Simulation summary

Co3Rh2Pt (P6322); r2SCAN; net moment: 1.32 μB/atom
Mn4AlF15 (C2/c); r²SCAN+U; bulk modulus: 31 GPa
Si2CO2 (C2); r²SCAN+rVV10; density: 2.94 g/cm³; energy above competing phases: 132 meV/atom; cohesive energy: 6.44 eV/atom
tantalum gallium germanide TaGa2Ge2 (Pmma); r2SCAN; density: 8.70 g/cm³; energy above competing phases: 74 meV/atom; cohesive energy: 4.36 eV/atom; states at Fermi level: 0.20 per eV per atom
HgGeMoBr6 (P-1); r²SCAN+rVV10; density: 5.04 g/cm³; energy above competing phases: 26 meV/atom; cohesive energy: 2.81 eV/atom
Ni2B (dinickel boride) (Fddd); r2SCAN; calculated band gap: 0.00 eV; vs measured: Ni2B (I4/mcm): band gap = 0 eV (metallic, no gap)
Zn4Ge5As6Po (F-43m); r2SCAN; density: 5.63 g/cm³; energy above competing phases: 62 meV/atom; cohesive energy: 2.94 eV/atom; states at Fermi level: 0.06 per eV per atom
Pd7Pt6Cu19 (P4/mmm); r2SCAN; volume: 13.0 Å³/atom
intermetallic ScTaCo4Al2 (P4/mmm); r2SCAN; volume: 13.2 Å³/atom
titanium vanadium oxide Ti5V14O24 (P-3m1); r²SCAN+U; volume: 10.9 Å³/atom
ScNb3O6 (P-62m); r2SCAN; energy of formation: -2.93 eV/atom
Mg4HfN4 (C2/c); r2SCAN; energy of formation: -1.13 eV/atom
Hf7Si (P21/m); r2SCAN; density: 12.58 g/cm³; energy above competing phases: 66 meV/atom; cohesive energy: 6.38 eV/atom; states at Fermi level: 0.61 per eV per atom
VWSn2 (Cmmm); r2SCAN; net moment: 0.00 μB/atom
NaCuMnGeO4 (I-4); r²SCAN+U; largest atomic moment: 4.05 μB; magnetisation: 0.00 T; lead of parallel spins over the best other order: -1 meV per magnetic atom
BNO4 (P2_1/c); diffusion Monte Carlo on cohesion (with LDA's fixed nodes); cohesive energy by diffusion Monte Carlo: 4.65 eV per atom